| Compound | Space group | Case | Method | Remark | Result |
|---|---|---|---|---|---|
| beta-NiAs2 | - | r2SCAN structure, axes c < a < b | HSE06 hybrid DFT | - | ρ₀λ product along a (constant mean free path approximation) 19.8 ×10⁻¹⁶ Ω m²; ρ₀λ product along b (constant mean free path approximation) 19.1 ×10⁻¹⁶ Ω m²; (ρ₀λ)_c, constant mean free path 15.5 ×10⁻¹⁶ Ω m²; product of bulk resistivity and electron mean free path ρ0λ (constant λ, conductivity averaged over directions) 17.9 ×10⁻¹⁶ Ω m² |
| Hf5Ge3 | P63/mcm, #193 | r2SCAN structure | LAK | - | ρ₀λ product along a (constant mean free path approximation) 31.0 ×10⁻¹⁶ Ω m²; (ρ₀λ)_c, constant mean free path 15.9 ×10⁻¹⁶ Ω m²; product of bulk resistivity and electron mean free path ρ0λ (constant λ, conductivity averaged over directions) 23.5 ×10⁻¹⁶ Ω m² |
| ThCr2Si2-type BaRu2As2 | I4/mmm | r2SCAN structure | DFT (PBEsol) | - | ρ₀λ product along a (constant mean free path approximation) 24.2 ×10⁻¹⁶ Ω m²; (ρ₀λ)_c, constant mean free path 35.3 ×10⁻¹⁶ Ω m²; product of bulk resistivity and electron mean free path ρ0λ (constant λ, conductivity averaged over directions) 27.0 ×10⁻¹⁶ Ω m² |
| LaPd2Ge2 | I4/mmm, #139 | r2SCAN structure | DFT (PBEsol) | - | ρ₀λ product along a (constant mean free path approximation) 15.3 ×10⁻¹⁶ Ω m²; (ρ₀λ)_c, constant mean free path 8.76 ×10⁻¹⁶ Ω m²; product of bulk resistivity and electron mean free path ρ0λ (constant λ, conductivity averaged over directions) 12.2 ×10⁻¹⁶ Ω m² |
| BaPd2As2 | I4/mmm, #139 | r2SCAN structure | LAK | - | ρ₀λ product along a (constant mean free path approximation) 14.5 ×10⁻¹⁶ Ω m²; (ρ₀λ)_c, constant mean free path 46.9 ×10⁻¹⁶ Ω m²; product of bulk resistivity and electron mean free path ρ0λ (constant λ, conductivity averaged over directions) 18.8 ×10⁻¹⁶ Ω m² |
| Zr2NiP | P21/m, #11 | r2SCAN structure, axes b < a < c | r²SCAN with spin–orbit coupling | - | product of bulk resistivity and electron mean free path ρ0λ (constant λ, conductivity averaged over directions) 18.2 ×10⁻¹⁶ Ω m² |
| SrGe2 | P-3m1, #164 | r2SCAN structure | DFT (PBEsol) | - | ρ₀λ product along a (constant mean free path approximation) 53.3 ×10⁻¹⁶ Ω m²; (ρ₀λ)_c, constant mean free path 138 ×10⁻¹⁶ Ω m²; product of bulk resistivity and electron mean free path ρ0λ (constant λ, conductivity averaged over directions) 67.0 ×10⁻¹⁶ Ω m² |
| PdP3 | Im-3, #204 | r2SCAN structure | DFT (PBEsol) | - | ρ₀λ figure of merit in the constant-mean-free-path approximation 23.7 ×10⁻¹⁶ Ω m² |
| L21 Ni2ZrAl | - | - | HSE06 hybrid DFT | not checked against measurements; the lattice has imaginary phonons at 295 K in one or more functionals; this method has a lower state, which isn't used | ρ₀λ figure of merit in the constant-mean-free-path approximation 9.97 ×10⁻¹⁶ Ω m² |
| LuRh4B4 | P42/nmc, #137 | r2SCAN structure | DFT (PBEsol) | - | ρ₀λ product along a (constant mean free path approximation) 12.7 ×10⁻¹⁶ Ω m²; (ρ₀λ)_c, constant mean free path 15.6 ×10⁻¹⁶ Ω m²; product of bulk resistivity and electron mean free path ρ0λ (constant λ, conductivity averaged over directions) 13.6 ×10⁻¹⁶ Ω m² |
| La3RuI3 | P21/m, #11 | r2SCAN structure, axes b < a < c | DFT (PBEsol) | without dispersion, so weakly bound layers or chains may lie too far apart; its Fermi surface is small, so slight doping could change this greatly; it has a gap, or nearly one, in some functional, so may be no metal | product of bulk resistivity and electron mean free path ρ0λ (constant λ, conductivity averaged over directions) 170 ×10⁻¹⁶ Ω m² |
| Hf2Ni2Sn | P4/mbm, #127 | - | DFT (PBEsol) | not checked against measurements; the phonons aren't converged; the lattice has imaginary phonons at 295 K in one or more functionals | ρ₀λ product along a (constant mean free path approximation) 34.9 ×10⁻¹⁶ Ω m²; (ρ₀λ)_c, constant mean free path 8.09 ×10⁻¹⁶ Ω m²; ρλ averaged over directions at constant λ 16.6 ×10⁻¹⁶ Ω m² |
| GaTa4Se8 | F-43m | r2SCAN structure | r²SCAN with spin–orbit coupling | - | ρ₀λ figure of merit in the constant-mean-free-path approximation 60.1 ×10⁻¹⁶ Ω m² |
| Pd5GaP | P4/mmm | r2SCAN structure | DFT (PBEsol) | the lattice has imaginary phonons at 295 K in one or more functionals | ρ₀λ product along a (constant mean free path approximation) 44.9 ×10⁻¹⁶ Ω m²; (ρ₀λ)_c, constant mean free path 28.6 ×10⁻¹⁶ Ω m²; product of bulk resistivity and electron mean free path ρ0λ (constant λ, conductivity averaged over directions) 37.7 ×10⁻¹⁶ Ω m² |
| LiGe | I41/a, #88 | r2SCAN structure | HSE06 hybrid DFT | its Fermi surface is small, so slight doping could change this greatly | ρ₀λ product along a (constant mean free path approximation) 227 ×10⁻¹⁶ Ω m²; (ρ₀λ)_c, constant mean free path 277 ×10⁻¹⁶ Ω m²; product of bulk resistivity and electron mean free path ρ0λ (constant λ, conductivity averaged over directions) 242 ×10⁻¹⁶ Ω m² |
| La5Ni6In11 | Cmmm, #65 | r2SCAN structure, axes c < a < b | r²SCAN with spin–orbit coupling | - | ρ₀λ product along a (constant mean free path approximation) 78.7 ×10⁻¹⁶ Ω m²; ρ₀λ product along b (constant mean free path approximation) 85.4 ×10⁻¹⁶ Ω m²; (ρ₀λ)_c, constant mean free path 22.5 ×10⁻¹⁶ Ω m²; product of bulk resistivity and electron mean free path ρ0λ (constant λ, conductivity averaged over directions) 43.6 ×10⁻¹⁶ Ω m² |
| Mo5Ge3 | I4/mcm, #140 | r2SCAN structure | DFT (PBEsol) | - | ρ₀λ product along a (constant mean free path approximation) 18.2 ×10⁻¹⁶ Ω m²; (ρ₀λ)_c, constant mean free path 14.2 ×10⁻¹⁶ Ω m²; product of bulk resistivity and electron mean free path ρ0λ (constant λ, conductivity averaged over directions) 16.6 ×10⁻¹⁶ Ω m² |
| ScNiSn | Pnma, #62 | r2SCAN structure, axes b < a < c | LAK | - | ρ₀λ product along a (constant mean free path approximation) 17.7 ×10⁻¹⁶ Ω m²; ρ₀λ product along b (constant mean free path approximation) 13.3 ×10⁻¹⁶ Ω m²; (ρ₀λ)_c, constant mean free path 27.6 ×10⁻¹⁶ Ω m²; product of bulk resistivity and electron mean free path ρ0λ (constant λ, conductivity averaged over directions) 17.9 ×10⁻¹⁶ Ω m² |
| YCu2Si2 | I4/mmm, #139 | - | r²SCAN with spin–orbit coupling | not checked against measurements | ρ₀λ product along a (constant mean free path approximation) 17.1 ×10⁻¹⁶ Ω m²; (ρ₀λ)_c, constant mean free path 14.2 ×10⁻¹⁶ Ω m²; ρλ averaged over directions at constant λ 16.0 ×10⁻¹⁶ Ω m² |
| L12 NaPb3 | - | r2SCAN structure | r2SCAN meta-GGA | - | ρ₀λ figure of merit in the constant-mean-free-path approximation 10.1 ×10⁻¹⁶ Ω m² |
| B2 AuZn | Pm-3m, #221 | r2SCAN structure | LAK | the lattice has imaginary phonons at 295 K in one or more functionals | ρ₀λ figure of merit in the constant-mean-free-path approximation 8.29 ×10⁻¹⁶ Ω m² |
| YPtAl | Pnma, #62 | r2SCAN structure, axes b < a < c | r2SCAN meta-GGA | - | ρ₀λ product along a (constant mean free path approximation) 17.0 ×10⁻¹⁶ Ω m²; ρ₀λ product along b (constant mean free path approximation) 16.6 ×10⁻¹⁶ Ω m²; (ρ₀λ)_c, constant mean free path 25.2 ×10⁻¹⁶ Ω m²; product of bulk resistivity and electron mean free path ρ0λ (constant λ, conductivity averaged over directions) 18.9 ×10⁻¹⁶ Ω m² |
| ScOsGe | P-62m, #189 | r2SCAN structure | LAK | - | ρ₀λ product along a (constant mean free path approximation) 311 ×10⁻¹⁶ Ω m²; (ρ₀λ)_c, constant mean free path 14.1 ×10⁻¹⁶ Ω m²; product of bulk resistivity and electron mean free path ρ0λ (constant λ, conductivity averaged over directions) 38.8 ×10⁻¹⁶ Ω m² |
| orthorhombic Ta2NiSe5 | - | r2SCAN structure, axes a < b < c | r²SCAN with spin–orbit coupling | without dispersion, so weakly bound layers or chains may lie too far apart | ρ₀λ product along a (constant mean free path approximation) 49.3 ×10⁻¹⁶ Ω m²; ρ₀λ product along b (constant mean free path approximation) 775 ×10⁻¹⁶ Ω m²; (ρ₀λ)_c, constant mean free path 415 ×10⁻¹⁶ Ω m²; product of bulk resistivity and electron mean free path ρ0λ (constant λ, conductivity averaged over directions) 125 ×10⁻¹⁶ Ω m² |
| B2 TiBe | - | r2SCAN structure | LAK | - | ρ₀λ figure of merit in the constant-mean-free-path approximation 29.2 ×10⁻¹⁶ Ω m² |
| Li2AgPb | F-43m, #216 | r2SCAN structure | r²SCAN with spin–orbit coupling | - | ρ₀λ figure of merit in the constant-mean-free-path approximation 14.4 ×10⁻¹⁶ Ω m² |
| body-centered cubic Mo | - | - | r2SCAN meta-GGA | not checked against measurements | ρ₀λ figure of merit in the constant-mean-free-path approximation 6.23 ×10⁻¹⁶ Ω m² |
| orthorhombic RuB2 | - | r2SCAN structure, axes a < c < b | r2SCAN meta-GGA | - | ρ₀λ product along a (constant mean free path approximation) 26.4 ×10⁻¹⁶ Ω m²; ρ₀λ product along b (constant mean free path approximation) 13.5 ×10⁻¹⁶ Ω m²; (ρ₀λ)_c, constant mean free path 24.1 ×10⁻¹⁶ Ω m²; product of bulk resistivity and electron mean free path ρ0λ (constant λ, conductivity averaged over directions) 19.6 ×10⁻¹⁶ Ω m² |
| Ca2Pd2In | C2/c, #15 | r2SCAN structure, axes b < c < a | r²SCAN with spin–orbit coupling | - | product of bulk resistivity and electron mean free path ρ0λ (constant λ, conductivity averaged over directions) 32.8 ×10⁻¹⁶ Ω m² |
| LiPtIn2 | Fm-3m | r2SCAN structure | DFT (PBEsol) | - | ρ₀λ figure of merit in the constant-mean-free-path approximation 11.9 ×10⁻¹⁶ Ω m² |
| NbNiTe5 | Cmcm, #63 | r2SCAN structure, axes a < b < c | LAK | without dispersion, so weakly bound layers or chains may lie too far apart | ρ₀λ product along a (constant mean free path approximation) 21.2 ×10⁻¹⁶ Ω m²; ρ₀λ product along b (constant mean free path approximation) 227 ×10⁻¹⁶ Ω m²; (ρ₀λ)_c, constant mean free path 36.9 ×10⁻¹⁶ Ω m²; product of bulk resistivity and electron mean free path ρ0λ (constant λ, conductivity averaged over directions) 38.1 ×10⁻¹⁶ Ω m² |
| RbTe2O6 | Fd-3m, #227 | r2SCAN structure | HSE06 hybrid DFT | its Fermi surface is small, so slight doping could change this greatly | ρ₀λ figure of merit in the constant-mean-free-path approximation 162 ×10⁻¹⁶ Ω m² |